{"formula": "WMoS₂Se₂", "sg": "Pm", "case": "(001) plane strained biaxially by -3%", "xc": "PBE+D3(BJ)", "remark": "doubtful", "mean electron effective mass [m_e]": 0.46}
{"formula": "BaSrTiPbO6", "sg": "Pmm2", "case": "+1.6% biaxial strain in the (001) plane", "xc": "HSEsol", "computed band gap [eV]": 2.43}
{"formula": "Rb₄RhAuC₄", "sg": "P3̄m1", "xc": "optB88-vdW", "remark": "doubtful", "hole mass (harmonic mean over directions) [m_e]": 1.571}
{"formula": "YScIn₂N₄", "sg": "Pm", "case": "(001) plane strained biaxially by +3%", "xc": "PBEsol", "mean electron effective mass [m_e]": 0.18}